DFT results

Calculations on a Si atom (bonded to 3 H and N; Si-N 1.70 Å) of intact adsorbed trisilylamine on fluorinated monoclinic HfO2(-111), with 18.3 F per nm² (coverage 0.76 per nm²) with HSE06 ΔSCF on r2SCAN+rVV10 geometries (remark: not checked against measurements; the surface is metastable, as it has a lower form; a bond of the surface opens) yield a core-level Si 2p3/2 binding-energy shift (relative to Si bonded to 3 H and N in gaseous SiH3(NSi2H6)) of 0.14 eV. Calculations on a Si atom (in CH5OSi; bonded to H, O and C, and to O of the surface) of the adsorbed product of the step O-SiHMe(OEt)* + H2O → O-SiHMe(OH)* + EtOH (earlier: SiHMe(OEt)2 binds at O-H and loses OEt as EtOH) on am-SiO₂ with a surface OH concentration of 4.1 per nm² (surface coverage 0.69 nm⁻²) with PBEsol ΔSCF on r2SCAN+rVV10 geometries (remark: not checked against measurements; one small patch, and a learned potential made the glass; the surface is metastable, as it has a lower form; the product may have lower forms) yield a core-level Si 2p3/2 binding-energy shift (relative to Si bonded to H, 2 O and C in gaseous SiHMe(OEt)2) of 0.66 eV.